First-principles data

r2SCAN predicts that SrAlO2F in Pna21 has a formation energy per atom of -3.48 eV/atom.
r2SCAN gives tetragonal LaYCo₂C₂ in P4₂/mcm a formation energy per atom of -0.26 eV/atom.